Simulation summary

* Mg5CdS6 (space group #12): r²SCAN 46 component of the elastic stiffness tensor in Voigt notation -2.3 GPa
* SrYAgS3 (space group #11): r²SCAN 44 component of the elastic stiffness tensor in Voigt notation 27.7 GPa, 55 component of the elastic stiffness tensor in Voigt notation 26.3 GPa, 66 component of the elastic stiffness tensor in Voigt notation 38.8 GPa, 15 component of the elastic stiffness tensor in Voigt notation -6.7 GPa, 25 component of the elastic stiffness tensor in Voigt notation 2.6 GPa, 35 component of the elastic stiffness tensor in Voigt notation 0.9 GPa
* Y4Rh7Ga6 (space group #229): r²SCAN 11 component of the elastic stiffness tensor in Voigt notation 183 GPa, 12 component of the elastic stiffness tensor in Voigt notation 101 GPa, 44 component of the elastic stiffness tensor in Voigt notation 69.2 GPa
* Fe6Al2B (space group #189): r²SCAN 11 component of the elastic stiffness tensor in Voigt notation 232 GPa, 12 component of the elastic stiffness tensor in Voigt notation 106 GPa, 13 component of the elastic stiffness tensor in Voigt notation 117 GPa, 33 component of the elastic stiffness tensor in Voigt notation 232 GPa, 44 component of the elastic stiffness tensor in Voigt notation 98.7 GPa
* CaAg6Al6 (space group #71): r²SCAN 11 component of the elastic stiffness tensor in Voigt notation 137 GPa, 12 component of the elastic stiffness tensor in Voigt notation 59.2 GPa, 13 component of the elastic stiffness tensor in Voigt notation 61.3 GPa, 22 component of the elastic stiffness tensor in Voigt notation 181 GPa, 23 component of the elastic stiffness tensor in Voigt notation 47.1 GPa, 33 component of the elastic stiffness tensor in Voigt notation 155 GPa
* brannerite-type MgV2O6 (space group #12): r²SCAN+rVV10 44 component of the elastic stiffness tensor in Voigt notation 46.2 GPa, 55 component of the elastic stiffness tensor in Voigt notation 23.7 GPa, 66 component of the elastic stiffness tensor in Voigt notation 43.2 GPa, 15 component of the elastic stiffness tensor in Voigt notation 3.0 GPa, 25 component of the elastic stiffness tensor in Voigt notation -43.8 GPa, 35 component of the elastic stiffness tensor in Voigt notation -9.7 GPa
* Ti3Ir2CuGaAl2 (space group #38): r²SCAN 44 component of the elastic stiffness tensor in Voigt notation 92.4 GPa, 55 component of the elastic stiffness tensor in Voigt notation 102 GPa, 66 component of the elastic stiffness tensor in Voigt notation 104 GPa
* Pd4GeSi3 (space group #6): r²SCAN 46 component of the elastic stiffness tensor in Voigt notation -0.4 GPa